{"compound": "LaYGeSe", "space_group": "R3m, rhombohedral", "method": "DFT-PBEsol", "C13 [GPa]": 50.97, "C33 [GPa]": 104.7, "C44 [GPa]": 57.58, "directionally averaged bare plasma frequency [eV]": 1.973, "in-plane Drude plasma frequency [eV]": 2.127, "intraband plasma frequency ω_p (E ∥ c) [eV]": 1.622}
{"compound": "BeAg2GeSe4", "space_group": "I-4, tetragonal", "method": "DFT-PBEsol", "C13 [GPa]": 53.50, "C33 [GPa]": 72.77, "C44 [GPa]": 22.38, "ν_H": 0.358, "polycrystalline longitudinal sound velocity [km/s]": 3.972, "v_t (polycrystal) [km/s]": 1.867}
{"compound": "SrCaAsI", "space_group": "R3m, rhombohedral", "method": "DFT-PBEsol", "C13 [GPa]": 18.52, "C33 [GPa]": 47.15, "C44 [GPa]": 18.20, "ν_H": 0.247, "polycrystalline longitudinal sound velocity [km/s]": 3.665, "v_t (polycrystal) [km/s]": 2.126}
{"compound": "Be2Cd2HgTe5", "space_group": "R3m, rhombohedral", "method": "DFT-PBEsol", "C13 [GPa]": 31.92, "C33 [GPa]": 96.34, "C44 [GPa]": 15.92, "ν_H": 0.325, "polycrystalline longitudinal sound velocity [km/s]": 3.383, "v_t (polycrystal) [km/s]": 1.722}
{"compound": "face-centered tetragonal In", "method": "DFT-PBEsol", "C13 [GPa]": 40.77, "C33 [GPa]": 50.65, "C44 [GPa]": 6.72, "ν_H": 0.418, "polycrystalline longitudinal sound velocity [km/s]": 2.725, "v_t (polycrystal) [km/s]": 1.022, "experiment": "C13 = 41.5 GPa (tetragonal, single crystal), C33 = 44.4 GPa (single crystal, 293 K), C44 = 6.51 GPa (single crystal, 300 K), Poisson's ratio = 0.45 (298 K), longitudinal speed of sound = 2460 m/s, or 2.46 km/s (tetragonal, 293 K), transverse speed of sound = 710 m/s (A6 (tetragonal))"}
{"compound": "AgZn2GaTe4", "space_group": "I-42m, tetragonal", "method": "DFT-PBEsol", "C13 [GPa]": 40.73, "C33 [GPa]": 66.50, "C44 [GPa]": 28.44, "ν_H": 0.314, "polycrystalline longitudinal sound velocity [km/s]": 3.635, "v_t (polycrystal) [km/s]": 1.893}
{"compound": "Ga4Al4TeSe7", "space_group": "P3m1, trigonal", "method": "HSE06+D3(BJ)", "C13 [GPa]": 12.37, "C33 [GPa]": 46.43, "C44 [GPa]": 12.41, "ν_H": 0.242}
{"compound": "MgAlIn2", "space_group": "I-4m2, tetragonal", "method": "DFT-PBEsol", "C13 [GPa]": 42.07, "C33 [GPa]": 68.99, "C44 [GPa]": 11.88, "ν_H": 0.379, "polycrystalline longitudinal sound velocity [km/s]": 3.540, "v_t (polycrystal) [km/s]": 1.561}
{"compound": "CsHSe", "space_group": "R3m, rhombohedral", "method": "DFT-r2SCAN", "C13 [GPa]": 7.73, "C33 [GPa]": 8.52, "C44 [GPa]": 7.41, "ν_H": 0.326, "polycrystalline longitudinal sound velocity [km/s]": 2.081, "v_t (polycrystal) [km/s]": 1.057}
{"compound": "AuPdCuSn", "space_group": "I-4m2, tetragonal", "method": "DFT-PBEsol", "C13 [GPa]": 141.7, "C33 [GPa]": 167.9, "C44 [GPa]": 35.84, "directionally averaged bare plasma frequency [eV]": 7.179, "in-plane Drude plasma frequency [eV]": 6.803, "intraband plasma frequency ω_p (E ∥ c) [eV]": 7.878}
{"compound": "Ga4AlN5", "space_group": "I-4", "method": "DFT-PBEsol", "C13 [GPa]": 149.4, "C33 [GPa]": 273.9, "C44 [GPa]": 156.0, "ν_H": 0.262, "Vickers hardness (empirical model) [GPa]": 16.29, "polycrystalline longitudinal sound velocity [km/s]": 7.746}
{"compound": "Ba2AlAu", "space_group": "P3m1", "method": "DFT-PBEsol", "C13 [GPa]": 6.97, "C33 [GPa]": 26.60, "C44 [GPa]": 3.66, "directionally averaged bare plasma frequency [eV]": 2.582, "in-plane Drude plasma frequency [eV]": 2.827, "intraband plasma frequency ω_p (E ∥ c) [eV]": 2.001}
{"compound": "CoCu2", "space_group": "P-62m, hexagonal", "method": "DFT-PBEsol", "C13 [GPa]": 101.2, "C33 [GPa]": 358.3, "C44 [GPa]": 15.61, "highest spin magnetic moment among all atomic sites [Bohr magnetons]": 1.555, "ν_H": 0.387}
{"compound": "Ti2Rh2BiAs", "space_group": "P-4m2, tetragonal", "method": "DFT-PBEsol", "C13 [GPa]": 124.2, "C33 [GPa]": 214.3, "C44 [GPa]": 54.96, "ν_H": 0.349, "polycrystalline longitudinal sound velocity [km/s]": 4.991, "v_t (polycrystal) [km/s]": 2.405}
{"compound": "Co2WSi3", "space_group": "P-4m2, tetragonal", "method": "DFT-HSE06", "C13 [GPa]": 149.4, "C33 [GPa]": 389.3, "C44 [GPa]": 102.8, "ν_H": 0.280, "polycrystalline longitudinal sound velocity [km/s]": 6.855, "v_t (polycrystal) [km/s]": 3.791}
{"compound": "MgAl2Te4", "space_group": "R-3m, rhombohedral", "method": "rev-vdW-DF2", "C13 [GPa]": 10.33, "C33 [GPa]": 40.20, "C44 [GPa]": 9.88, "ν_H": 0.271}